Simulation summary

[hybrid DFT (HSE06)] OsIn3 in P42/mnm: E_f = -0.11 eV/atom
[hybrid DFT (HSE06)] Au2MgSiS3Se in Cm: E_f = -0.55 eV/atom
[AM05] cesium lithium chloride (CsLi2Cl3) in P-4m2: E_f = -1.96 eV/atom
[vdW-DF2] lanthanum nickel gallium germanide (La2NiGa4Ge2) in I4/mmm: E_f = -0.47 eV/atom
[DFT (r2SCAN)] ordered In2.5Al0.5N2P in P3m1: E_f = -0.18 eV/atom
[DFT (PBEsol)] Fe9CoPt2 intermetallic in C2/m: E_f = -0.02 eV/atom
[MACE-MPA-0 (machine-learned potential)] LiCa4TaNb2O12 in I4/mmm: E_f = -2.85 eV/atom
[AM05] hafnium chromium aluminum nitride (Hf4CrAlN2) in P-6m2 (remark: doubtful: it includes the strain energy of another functional's geometry): E_f = -0.87 eV/atom
[PET-OMat-S (machine-learned potential)] cerium ruthenium arsenide (CeRu2As2) in I4/mmm: E_f = -0.69 eV/atom
[r2SCAN+rVV10] AlB4Sb3P2 in Fmm2: E_f = 0.57 eV/atom
[MS2] In6P3NSb2 in P3m1 (remark: doubtful: it includes the strain energy of another functional's geometry): E_f = 0.02 eV/atom
[DFT (r2SCAN)] nickel platinum sulfide (NiPt3S4) in Fmmm: E_f = -0.51 eV/atom
[DFT (r2SCAN)] CsSbF4 in C2: E_f = -2.75 eV/atom
[DFT (PBEsol)] cesium nickel iridium chloride (CsNiIrCl6) in P312: E_f = -0.93 eV/atom
[DFT (r2SCAN)] WNi4 intermetallic in I4/m (remark: doubtful: it includes the strain energy of another functional's geometry): E_f = -0.06 eV/atom
[MS1] scandium thallium oxide (Sc3TlO) in Pm-3m: E_f = -1.50 eV/atom
[DFT (r2SCAN)] ReOF4 in C2/c (remark: doubtful: it includes the strain energy of another functional's geometry): E_f = -2.26 eV/atom
[DFT (r2SCAN)] ordered In0.4Al0.6As0.6P0.4 in Imm2: E_f = -0.53 eV/atom
[DFT (PBEsol)] Ti3Nb2Ru3 intermetallic in Cmmm: E_f = -0.43 eV/atom
[DFT (r2SCAN)] RuRhCo intermetallic in P3m1 (remark: doubtful: it includes the strain energy of another functional's geometry): E_f = 0.06 eV/atom
[DFT (r2SCAN)] strontium zirconium iron oxide (Sr3ZrFe2O9) in P4/mmm: E_f = -2.69 eV/atom
[PET-OMat-S (machine-learned potential)] W2VSnSe8 in P3m1 (remark: doubtful: it includes the strain energy of another functional's geometry): E_f = -0.31 eV/atom
[hybrid DFT (HSE06)] BaLi4Bi2 intermetallic in R-3m: E_f = -0.80 eV/atom
[DFT (r2SCAN)] Pb8S3O2SeTe2 in Pmm2 (remark: doubtful: it includes the strain energy of another functional's geometry): E_f = -0.61 eV/atom
[PET-OMat-S (machine-learned potential)] Cd2Pb3S3Se2 in R-3m: E_f = -0.52 eV/atom
[SevenNet-0 (machine-learned potential)] Sc6LuGaO in F-43m: E_f = -0.71 eV/atom
[PET-OMat-S (machine-learned potential)] BaMg2Ni3 intermetallic in P4/mmm: E_f = 0.10 eV/atom
[MS-PBEl] Rh7Li in Fm-3m: E_f = -0.05 eV/atom
[DFT (r2SCAN)] LuCrRh6 intermetallic in P4/mmm: E_f = -0.32 eV/atom
[DFT (r2SCAN)] MnAu4Zn3 intermetallic in I4/mmm (remark: doubtful: it includes the strain energy of another functional's geometry): E_f = -0.25 eV/atom
[SevenNet-0 (machine-learned potential)] RuIrO4 in Pmn21: E_f = -0.92 eV/atom
[DFT (r2SCAN)] MgGeIn2O5 in P3m1 (remark: doubtful: it includes the strain energy of another functional's geometry): E_f = -1.62 eV/atom